We ran DFT-r2SCAN on NiCu$_3$ intermetallic (Pmmm) and found that its ρλ product along the least favorable axis is 9.00 ×10⁻¹⁶ Ω m².
When thorium cobalt silicide (ThCo$_9$Si$_2$) (I4$_1$/amd) is calculated with DFT-r2SCAN, the ρλ product along the least favorable axis is 27.5 ×10⁻¹⁶ Ω m² and the spin polarization P of the electric current is 80 %.
When La$_3$SbPO (P2$_1$/m) is calculated with r²SCAN+rVV10, the ρλ product along the least favorable axis is 56.1 ×10⁻¹⁶ Ω m².
We ran DFT-r2SCAN on Ba$_2$MgAl$_2$ intermetallic (C2/m) and found that its ρλ product along the least favorable axis is 46.6 ×10⁻¹⁶ Ω m².
When CoRh$_3$ intermetallic (Imm2) is calculated with DFT-r2SCAN, the ρλ product along the least favorable axis is 8.81 ×10⁻¹⁶ Ω m² and the spin polarization P of the electric current is -14 %.
We ran DFT-r2SCAN on Sc2NiCuC (P4/mmm) and found that its ρλ product along the least favorable axis is 13.3 ×10⁻¹⁶ Ω m².
We ran DFT-r2SCAN on ScGaAl2 (P4/mmm) and found that its ρλ product along the least favorable axis is 13.7 ×10⁻¹⁶ Ω m².
We ran DFT-r2SCAN on Hf4Cr2In5 (P2/m) and found that its ρλ product along the least favorable axis is 59.5 ×10⁻¹⁶ Ω m² and its spin polarization P of the electric current is -13 %.
When Ca3Pd2Pt (P4/mmm) is calculated with DFT-r2SCAN, the ρλ product along the least favorable axis is 25.3 ×10⁻¹⁶ Ω m².
When CsPbCo2Br8 (R-3) is calculated with r²SCAN+U+rVV10, the ρλ product along the least favorable axis is 247 ×10⁻¹⁶ Ω m² and the spin polarization P of the electric current is 19 %.
When MgGaSn$_4$ intermetallic (P2$_1$/c) is calculated with DFT-r2SCAN, the ρλ product along the least favorable axis is 19.7 ×10⁻¹⁶ Ω m².
When Mg2Ag2Zn15 (R-3m) is calculated with DFT-r2SCAN, the ρλ product along the least favorable axis is 14.6 ×10⁻¹⁶ Ω m².